FeCu3 (No. 166) / DFT-r2SCAN / ε″ (interband, 3 eV) 10 / ε″ (interband, 5 eV) 6.2
SrCuP2 (Fmm2) / DFT-r2SCAN / ε″ (interband, 0.5 eV) 19 / ε″ (interband, 0.75 eV) 15 / ε″ (interband, 1 eV) 12 / ε″ (interband, 1.25 eV) 9.7 / ε″ (interband, 1.5 eV) 8.7 / ε″ (interband, 2 eV) 6.9
La3P2Te (No. 71) / r²SCAN+rVV10 / ε″ (interband, 3 eV) 7.2 / ε″ (interband, 5 eV) 8.1
TmTiGe (No. 129) / DFT-r2SCAN / ε″ (interband, 3 eV) 12 / ε″ (interband, 5 eV) 8.0
Mg5Pd2Zn5 (No. 71) / DFT-r2SCAN / ε″ (interband, 0.5 eV) 117 / ε″ (interband, 0.75 eV) 60 / ε″ (interband, 1 eV) 33 / ε″ (interband, 1.25 eV) 25 / ε″ (interband, 1.5 eV) 23 / ε″ (interband, 2 eV) 19
NiHg (No. 221) / DFT-r2SCAN / ε″ (interband, 3 eV) 21 / ε″ (interband, 5 eV) 11
ErPdCu4 (No. 216) / DFT-r2SCAN / ε″ (interband, 0.5 eV) 87 / ε″ (interband, 0.75 eV) 51 / ε″ (interband, 1 eV) 48 / ε″ (interband, 1.25 eV) 19 / ε″ (interband, 1.5 eV) 14 / ε″ (interband, 2 eV) 14
SrPt2Sn2 (No. 129) / DFT-r2SCAN / ε″ (interband, 0.5 eV) 43 / ε″ (interband, 0.75 eV) 54 / ε″ (interband, 1 eV) 42 / ε″ (interband, 1.25 eV) 25 / ε″ (interband, 1.5 eV) 20 / ε″ (interband, 2 eV) 13